## GaAlBN3 in P21, neutral Al vacancy, 36-atom cell
CAM-B3LYP results
calculated gap between filled and empty levels: 3.011 eV
net spin moment of the cell: 3 μB
largest spin moment on one atom: 0.567 μB